First-principles data

With r²SCAN, we obtain for Sc4RhGa3 (space group P4/mmm) a volume of 18.1 Å³/atom.
Calculations on Ba3 Bi1 Sb1 (space group P21/c, No. 14) with r2SCAN shifted to the HSE06 gap + SOC yield a computed onset above band gap of 0.32 eV, an onset of direct absorption at 10 per μm of 1.42 eV, a direct absorption at 589 nm of 30 per μm and an efficiency of an ideal solar cell 0.5 μm thick by direct absorption of 19.4 %.
With r²SCAN, we obtain for Fe6 Ge2 Si1 (space group P-62m, No. 189) a formation energy of -0.08 eV/atom.
Calculations on La4 Si1 Zn3 (space group P4/mmm, No. 123) with r²SCAN yield a bulk modulus of 50 GPa.
Calculations on Ba4 Mn3 O12 Pu1 (space group C2/m, No. 12) with r2SCAN+U yield a formation energy of -2.79 eV/atom.
Calculations on Al3 Cu1 Ti2 (space group R-3m, No. 166) with r²SCAN (remark: metallic, and in good metals electrons carry most of the heat) yield a bulk over shear modulus of 1.36, a longitudinal sound speed of 7.57 km/s, a transverse sound speed of 4.61 km/s, a mean sound speed of 5.09 km/s, a Debye temperature of 613 K and a minimum lattice thermal conductivity of 1.5 W/(m K).
Calculations on Cu1 F6 Mg1 Rb1 (space group Imma, No. 74) with r²SCAN yield a volume of 14.3 Å³/atom.
Calculations on CdZnS2 (space group I-42d) with r²SCAN yield an electron effective mass of 0.18 m_e.
Calculations on Au1 Bi1 Mg1 Te3 (space group P21/m, No. 11) with r2SCAN+rVV10 yield an electrons per atom (filled shells, Bi 6s) of 2.0, a band centre from the Fermi level (filled shells, Bi 6s) of -11.67 eV, an electrons per atom (filled shells, Bi 6p) of 2.6, an electrons per atom (filled shells, Au 5d) of 9.7, a band centre from the Fermi level (filled shells, Au 5d) of -4.75 eV and an electrons per atom (filled shells, Te 5s) of 1.9.
Calculations on Ba2 Cr2 F11 Tl1 (space group I4/mmm, No. 139) with r2SCAN+U yield an electrons per atom (filled shells, Cr 3d) of 3.9, a band centre from the valence band top (filled shells, Cr 3d) of -1.98 eV, an electrons per atom (filled shells, F 2p) of 5.7 and a band centre from the valence band top (filled shells, F 2p) of -3.47 eV.
Calculations on Nb2AuGa3 (space group P63/mmc) with r²SCAN yield a formation energy of -0.33 eV/atom.
With r²SCAN, we obtain for Ca6 Rh1 Sr1 (space group C2/c, No. 15) a volume of 40.2 Å³/atom.
With r²SCAN, we obtain for La2Pd4Ge3Si (space group P-4m2) a width of hyperbolic range of 0.00 eV and a mean interband ε2 from 800 to 2500 nm of 33.
Calculations on K2Na3TlBr6 (space group C2/m) with r2SCAN+rVV10 yield a nearest neighbours (Na–Br) of 2.97 Å, a nearest neighbours (K–Br) of 3.23 Å and a nearest neighbours (Tl–Br) of 3.26 Å.
Calculations on FrGdMnSe3 (space group Cmcm) with r2SCAN+rVV10 yield a field gradient Vzz (Fr) of 14.6 ×10²¹ V/m², a field gradient's asymmetry (Fr) of 0.34, a field gradient Vzz (Gd) of 6.19 ×10²¹ V/m², a field gradient's asymmetry (Gd) of 0.47, a quadrupole coupling size (Gd) of 190 MHz and a highest NQR line (Gd) of 98.6 MHz.
Calculations on Ag1 La1 O1 S1 (space group P4/nmm, No. 129) with r²SCAN yield an electrons per atom (filled shells, Ag 4d) of 9.8, a band centre from the valence band top (filled shells, Ag 4d) of -3.59 eV, an electrons per atom (filled shells, La 5d) of 1.2, a band centre from the valence band top (filled shells, La 5d) of -3.09 eV, an electrons per atom (filled shells, La 4f) of 0.2 and a band centre from the valence band top (filled shells, La 4f) of -2.21 eV.
With r²SCAN, we obtain for B6 Ti2 W1 (space group P6/mmm, No. 191) a states at the Fermi level per eV per atom of its element (Ti 3d) of 0.59, a states at the Fermi level per eV per atom of its element (W 5d) of 0.71 and a states at the Fermi level per eV per atom of its element (B 2p) of 0.073.
With r2SCAN+rVV10 shifted to the HSE06 gap, we obtain for CsAsH2 (space group Pmmn) a refractive index at long wavelengths of 1.82, an electronic permittivity of 3.32, a refractive index at 589 nm of 1.92, a birefringence at long wavelengths of 0.099, a birefringence at 589 nm of 0.181 and an onset of direct absorption at 1 per μm of 2.58 eV.
With r²SCAN, we obtain for Ga1 Ru1 Zn2 (space group P21/m, No. 11) a bulk modulus of 146 GPa.
Calculations on Al1 Cr4 Mn5 (space group P4/mmm, No. 123) with r²SCAN yield a field gradient Vzz (Al) of -0.73 ×10²¹ V/m², a field gradient's asymmetry (Al) of 0.00, a quadrupole coupling size (Al) of 2.58 MHz and a highest NQR line (Al) of 0.775 MHz.
Calculations on Ba3 Ga2 N4 (space group C2/c, No. 15) with r2SCAN + SOC yield a valence spin splitting of 0.00 meV, a valence spin splitting coefficient α of 0.00 eV Å, a conduction spin splitting of 0.00 meV and a conduction spin splitting coefficient α of 0.00 eV Å.
With r²SCAN, we obtain for La1 Sc1 Y6 (space group P4/mmm, No. 123) a magnetic moment of 0.00 μB/atom.
Calculations on Sr3Ca2Al5Sn (space group P-6m2) with r²SCAN yield a permittivity at 633 nm (ε1) of 2.0 and a permittivity at 633 nm (ε2) of 24.
With r2SCAN+rVV10, we obtain for Br6 Er1 Mg1 Tl1 (space group P-31c, No. 163) a hole mass (in the ab plane) of 1.1 m_e and a hole mass (along c) of 0.64 m_e.